Calculated properties

Q: What does DFT-r2SCAN give for ZnSi3P2 [I-4m2]?
A: The bulk modulus B is 94 GPa.

In experiments on MgSiO3 (Cmcm), the bulk modulus is 248 GPa (post-perovskite, zero-pressure value from equation-of-state fit to high-pressure data, laser-heated diamond anvil cell).
Task: estimate the DFT-r2SCAN result for MgSiO3 post-perovskite [Cmcm].
Answer: bulk modulus B 225 GPa

Q: What does DFT-r2SCAN give for MgGa2GeSb4 [I-4]?
A: The bulk modulus B is 48 GPa.

Task: estimate the DFT-r2SCAN result for CoNbGe [Pnma, #62].
Answer: bulk modulus B 189 GPa

Q: What does r²SCAN+rVV10 give for Au2Pd7Y3 [P4/mmm, #123]?
A: The bulk modulus B is 145 GPa.

Q: What does r²SCAN+U give for Sr4V4O11 [Pm]?
A: The bulk modulus B is 143 GPa.

Task: estimate the DFT-r2SCAN result for CsRbGa2TaO9As [P21, #4].
Answer: bulk modulus B 63 GPa

Task: estimate the r²SCAN+rVV10 result for Al4AgK2RbO8 [P212121, #19].
Answer: bulk modulus B 88 GPa

Q: What does DFT-r2SCAN give for ScZr2C3 [C2/m]?
A: The bulk modulus B is 204 GPa.

Task: estimate the r²SCAN+rVV10 result for CrIn4Cu15S20 [I-4, #82].
Answer: bulk modulus B 86 GPa

Task: estimate the DFT-r2SCAN result for AlGaRu [P4/mmm, #123].
Answer: bulk modulus B 184 GPa

Q: What does DFT-r2SCAN give for AlZnAsSe [P3m1, #156]?
A: The bulk modulus B is 70 GPa.

Q: What does DFT-r2SCAN give for Be15Pd2Li [R-3m, #166]?
A: The bulk modulus B is 126 GPa.

Q: What does r²SCAN+rVV10 give for NbInCl3 [R-3, #148]?
A: The bulk modulus B is 22 GPa.

Q: What does DFT-r2SCAN give for CoBe3S4 [Pmn21, #31]?
A: The bulk modulus B is 91 GPa.

Q: What does DFT-r2SCAN give for K2Ti2O5 [C2/m]?
A: The bulk modulus B is 69 GPa.